Calculated properties

| crystal | system | functional | remark | result |
|---|---|---|---|---|
| gas-phase reaction Si(CH3)3(NHSi(CH3)3) + cyclo[CH2SiH2CH2SiH2] → Si(CH3)3(CH2SiH2CH2SiH2NHSi(CH3)3) | second reactant: a molecular model of a carbosilane ring of two Si; surface modeled: a low-k organosilicate | PBE0-D3(BJ)//ωB97X-D3(BJ) | not checked against measurements | reaction enthalpy at 298 K -93.8 kJ/mol |
| the gas-phase reaction Ta(vinyl)Cl4 → TaHCl4 + C2H2 | - | ωB97M-V//PBE0-D3(BJ) | not checked against measurements | reaction enthalpy at 298 K 169.7 kJ/mol; Gibbs energy of reaction at 298 K and 1 bar 129 kJ/mol; Gibbs energy of reaction at 500 K and 1 bar 100 kJ/mol; Gibbs energy of reaction at 700 K and 1 bar 71 kJ/mol |
| gas-phase reaction HfEtCl3 → HfHCl3 + C2H4 | - | r2SCAN-D4//PBE0-D3(BJ) | not checked against measurements | reaction enthalpy at 298 K 148.0 kJ/mol |
| gas-phase reaction AlH(CH3)I → AlI + CH4 | - | CCSD(T)//PBE0-D3(BJ) | not checked against measurements | reaction enthalpy at 298 K 57.2 kJ/mol |
| gas-phase reaction GaH2(NHtBu) → GaH + tBuNH2 | - | ωB97M-V//PBE0-D3(BJ) | not checked against measurements | reaction enthalpy at 298 K 107.1 kJ/mol; Gibbs energy of reaction at 298 K and 1 bar 64 kJ/mol; Gibbs energy of reaction at 500 K and 1 bar 34 kJ/mol; Gibbs energy of reaction at 700 K and 1 bar 5 kJ/mol |
| exchange reaction Nb(CH3O)5(g) + SiH2Cl2(g) → Nb(CH3O)4Cl(g) + SiH2ClOCH3(g) | - | PW6B95-D3(BJ)//ωB97X-D3(BJ) | not checked against measurements | reaction enthalpy at 298 K -52.5 kJ/mol |
| exchange reaction CrO2Cl2(g) + AlH3(g) → CrH(O)2Cl(g) + AlH2Cl(g) | - | r2SCAN-D4//ωB97X-D3(BJ) | not checked against measurements; a species has a lower, rearranged form | reaction enthalpy at 298 K -57.4 kJ/mol |
| gas-phase reaction Ge(OMe)4 + NH3 → Ge(NH2)(OMe)3 + MeOH | - | ωB97M-V//PBE0-D3(BJ) | not checked against measurements | reaction enthalpy at 298 K 21.0 kJ/mol; Gibbs energy of reaction at 298 K and 1 bar 13 kJ/mol; Gibbs energy of reaction at 500 K and 1 bar 6 kJ/mol; Gibbs energy of reaction at 700 K and 1 bar -3 kJ/mol |
| gas-phase reaction PtF4 → PtF3 + F | - | r2SCAN+rVV10//PBE0-D3(BJ) | not checked against measurements; spin-orbit coupling is treated only roughly | reaction enthalpy at 298 K 340.9 kJ/mol |
| gas-phase abstraction Ni(tmeda)Cl2 + OH → Ni(CH3N(CH3)CH2CHN(CH3)CH3)Cl2 + H2O | tmeda: tetramethylethylenediamine | PBE0-D3(BJ)//ωB97X-D3(BJ) | the same calculation in ωB97M-V missed its lab check on transition metals' reaction enthalpies; spin-contaminated | reaction enthalpy at 298 K -129.4 kJ/mol |
| gas-phase reaction Ni(EtCp)2 → Ni(EtCp) + EtCp | - | ωB97M(2)//PBE0-D3(BJ) | not checked against measurements | reaction enthalpy at 298 K 369.3 kJ/mol |
| gas-phase reaction MoF6 + Si(NH2)3 → MoF5 + SiF(NH2)3 | second reactant: a molecular model of a K centre, which is a threefold Si with an unpaired electron; surface modeled: silicon nitride | PW6B95-D3(BJ)//ωB97X-D3(BJ) | not checked against measurements; the pair has a much lower bound form, so the molecule may stay on the site instead | reaction enthalpy at 298 K -324.8 kJ/mol |